Computed values

At the rev-vdW-DF2//r²SCAN+rVV10 level, the etch step (*Si)SiCl3 + Cl(g) → *Si• + SiCl4(g) (Cl• breaking the last Si-Si back bond; once the site has reacted with 2 Cl2) on Cl-terminated Si(100)-(2×1), one Cl per dimer atom (in-plane supercell area: 1.18 nm2) (remark: r2SCAN+rVV10 missed its lab check on barriers; includes the strain of a crowded layer; its electronic state is in doubt; semilocal DFT tends to lower or remove radicals' barriers) shows a reverse activation energy from the adsorbed products of 4.44 eV. At the rev-vdW-DF2//r²SCAN+rVV10 level, the reaction O-Hf(NEt2)3* → O-HfH(NEt2)2* + EtN=CHMe (β-hydride elimination; following O-H* + Hf(NEt2)4 → O-Hf(NEt2)3* + HNEt2; the grafted Hf is bonded to one O and one OH of the surface) on SiO2(101) surface (α-cristobalite) bearing 4.9 OH/nm² as single silanols (1.63 nm² simulation cell) (remark: not checked against measurements; other bonds change too) shows a reverse activation energy from the adsorbed products of 0.13 eV.